Computed values

bare anatase TiO2(101), ordered monolayer of the carboxylic acid C12H24O2 (R-COOH → RCOO* + H*, R = undecyl, H* on a surface anion), 2.58 molecules per nm², 1 per cell by r2SCAN+rVV10 on rev-vdW-DF2 geometries (remark: not checked against measurements) → reaction energy per molecule (from the uncoated surface and the gas, negative if favourable) -2.27 eV